Simulation summary

Task: estimate the DFT (PBEsol) result for Hf grain-boundary diffusion in the Σ = 11 (113)[11̄0] symmetric tilt GB of FCC Ir (remark: the same calculation in r2SCAN missed its lab check).
Answer: activation energy including any defect formation (along [1-10]) 3.13 eV, activation energy including any defect formation (along [33-2]) 4.15 eV, activation energy in the easiest direction minus the bulk's -1.40 eV and activation energy in the easiest direction minus the bulk's, plus the segregation energy -1.74 eV

Task: estimate the RPBE result for B diffusion along the Rh Σ5(001) twist GB (fcc) (remark: the same calculation in r2SCAN missed its lab check; may depend on the cell's width).
Answer: activation energy including any defect formation (along [-130]) 1.26 eV

Q: What does DFT (PBEsol) give for diffusion of tantalum in bulk ruthenium (remark: the same calculation in r2SCAN missed its lab check)?
A: The activation energy including any defect formation is 5.36 eV.

Q: What does r2SCAN meta-GGA give for Sc diffusion in bulk Al (remark: this method missed its lab check)?
A: The activation energy including any defect formation is 1.64 eV.